We ran r²SCAN+U on monoclinic UFeSr2O6 in P21/c and found that its formation energy is -3.00 eV/atom.
When BaSrSiSe4 in P21/m is calculated with r²SCAN+rVV10, the formation energy is -1.65 eV/atom.
We ran r²SCAN on rhombohedral Zn3CaRb2F12 in R-3m and found that its formation energy is -2.69 eV/atom.
When tetragonal Pt9FeHf2 in P4/mmm is calculated with r²SCAN, the formation energy is -0.87 eV/atom.